Calculated properties

At the HSE06 on r2SCAN geometries level, the 24 Zn atoms in low-density a-InGaZnO4 (ρ = 4.75 g/cm³) (defect-free, quenched sample 2) (remark: such values missed their lab check; a learned potential made the glass) shows a mean absolute ⁶⁷Zn quadrupolar coupling constant C_Q over all sites of 29.6 MHz, an average absolute ⁶⁷Zn NQCC (C_Q) across the 4 sites bonded to 3 O atoms of 53.0 MHz and an average absolute ⁶⁷Zn NQCC (C_Q) across the 18 sites bonded to 4 O atoms of 25.1 MHz.